Formula  Space group  Functional  Remark  Heat of formation [eV atom⁻¹]
TaNb2Cr2N5  Imm2, #44  DFT-HSE06  doubtful: it includes the strain energy of another functional's geometry  -0.87
V2Ni7  C2/m, #12  SevenNet-l3i5 (machine-learned potential)  -  -0.13